Simulation summary

| crystal | symmetry | system | theory | net spin magnetic moment per cell [μ_B] | largest atomic spin magnetic moment [μ_B] |
|---|---|---|---|---|---|
| CuI2O6 | P2_1 | Cr_Cu defect, 1 in every 4 substituted | r2SCAN meta-GGA | 5 | 2.545 |
| SmBi2O4Cl | P4/mmm | S_Cl defect, 1 in every 4 substituted | HSE06 hybrid DFT | 19 | 4.907 |
| CaLa2HfO6 | R3 | substitutional vanadium on the Hf site, 1 in every 4 substituted | DFT (PBEsol) | 1 | 0.762 |
| Gd2Zr2O7 | Fd-3m | Cl substituting for O (next to 4 Gd), 1 in 28 | r2SCAN meta-GGA | 55 | 6.913 |